DFT results

When monoclinic CrMnWReTa4 [Pm] (2 + 2 superlattice) is calculated with HSE06, the theoretical band gap is 0.00 eV. We ran HISS on monoclinic Ir5Pd5Ta2 [P2/c] (2 + 2 superlattice) and found that its theoretical band gap is 0.00 eV. We ran r2SCAN on rhombohedral AlZn2Ca4 [R-3m] and found that its theoretical band gap is 0.00 eV. When SrSbO2Cl [P21/m] is calculated with HSE06, the theoretical band gap is 4.51 eV. We ran PBEsol on orthorhombic Ni8IrCoNb2 [Pmn2_1] (2 + 2 superlattice) and found that its theoretical band gap is 0.00 eV. We ran PBEsol on rock-salt CdTe and found that its theoretical band gap is 0.00 eV. In experiments on CdTe (F-43m), the band gap is 1.44 eV (298 K). We ran LDA on Sr2Pt6BC [P4mm] (1 + 1 superlattice) and found that its theoretical band gap is 0.00 eV. We ran r2SCAN on tetragonal CoIrMo2 [P4/mmm] and found that its theoretical band gap is 0.00 eV. When cubic ZnTi3 [Pm-3m] is calculated with TM, the theoretical band gap is 0.00 eV. When FeB-type TiB is calculated with WC, the theoretical band gap is 0.00 eV. Measurements on it find a band gap of 0 eV (a metal, no gap). When tetragonal GaAlCu2S4 [I-4] (1 + 1 superlattice) is calculated with LDA, the theoretical band gap is 1.09 eV. When monoclinic AuLa2LiO2TeS [Pm] (2 + 2 superlattice) is calculated with HSE06, the theoretical band gap is 2.21 eV.